DFT results

HSE gives the neutral thorium self-interstitial in ThPt4Ge12 [Im-3] (cell size N_atoms = 34) a density of states within about 0.4 eV of the Fermi level of 0.298 states/eV per atom. DFT-LDA gives CoNi3Cu2Al6 [Amm2] a density of states within about 0.4 eV of the Fermi level of 0.393 states/eV per atom. r2SCAN+SOC gives TaNbMo4P6 [P-6m2] a density of states within about 0.4 eV of the Fermi level of 0.430 states/eV per atom. MS-PBEl predicts that NbMoS4 [Pmmn] has a density of states within about 0.4 eV of the Fermi level of 0.485 states/eV per atom. r²SCAN predicts that neutral antisite nickel on the silver sublattice in Ni2AgAl3 [P4/mmm] (cell size N_atoms = 24) has a density of states within about 0.4 eV of the Fermi level of 0.365 states/eV per atom. HSE predicts that TiCo2Al3 [P4/mmm] has a density of states within about 0.4 eV of the Fermi level of 0.343 states/eV per atom. r2SCAN+SOC gives La4GeP2Se [P2/m] a density of states within about 0.4 eV of the Fermi level of 0.272 states/eV per atom. r2SCAN+SOC gives TaTi3Mo2Pt2 [I4mm] a density of states within about 0.4 eV of the Fermi level of 0.630 states/eV per atom.